DFT results

| compound | space group | system | method | remark | result |
|---|---|---|---|---|---|
| wurtzite gallium(III) nitride | - | $\mathrm{O_{i}}$ | DD-RSH-CAM | - | d$_{min}$(O–N), q = +1 1.34 Å; d$_{min}$(O–N), q = 0 1.44 Å; d$_{min}$(O–Ga), q = -2 1.86 Å |
| Si2CN4 | Aea2 | interstitial O | DD-RSH-CAM | this charge state isn't settled | d$_{min}$(O–N), q = +1 1.30 Å; d$_{min}$(O–N), q = 0 1.44 Å; d$_{min}$(O–Si), q = -2 1.66 Å |